Formula  Space group  Functional  Density of states within about 0.2 eV of the Fermi level [states/eV per atom]  Mean Fermi velocity [10⁵ m/s]
ordered W0.5Mo0.5N  P-3m1  DFT-LDA  0.416  7.665